DFT results

1. H2O on clean β-Mo2N(001), molecularly adsorbed at 0.69 per nm²: rev-vdW-DF2 (remark: the surface is metastable, as it has a lower form) shortest bond length between an O atom of the adsorbate and an Mo atom of the surface 2.29 Å
2. CF3COOH on a (2×1)-O overlayer at threefold hollows on Mo(110), θ_O = 1/2 ML, molecularly adsorbed at 0.89 per nm²: vdW-DF2 (remark: at best metastable, as a reacted form is lower in r2SCAN+rVV10) shortest bond length between an O atom of the adsorbate and an Mo atom of the surface 2.42 Å
3. SiCl3OH/Mo3Si(110) (Si-terminated): rev-vdW-DF2 closest O(ads)–Mo(surf) contact 2.47 Å, r(O–H) within the adsorbate 0.98 Å, r(O–Si) within the adsorbate 1.65 Å, maximum Si-Cl bond length within the adsorbate 2.04 Å
4. BuPO3H2 adsorbed on bare α-MoO3(010), coverage 0.77 per nm², intact: r²SCAN+rVV10 shortest bond length between an O atom of the adsorbate and an Mo atom of the surface 2.22 Å, shortest H···O hydrogen-bond distance in O-H···O, adsorbate as donor 1.72 Å, largest P-O bond length change, adsorbed minus free molecule 0.054 Å, largest O-H bond length change, adsorbed minus free molecule 0.017 Å
5. atomic O adsorbed on a free monolayer of MoSe2, coverage 0.66 per nm²: r²SCAN+rVV10 shortest bond length between an O atom of the adsorbate and an Mo atom of the surface 1.98 Å